compound; space group; functional; n (λ = 589 nm, E at 34° to a); refractive index nb at 589 nm; index of refraction at 589 nm for light polarized 49° from the c-axis
YMnInTe3; P21/m; r2SCAN+rVV10 shifted to the HSE06 gap; 3.69; 3.72; 3.78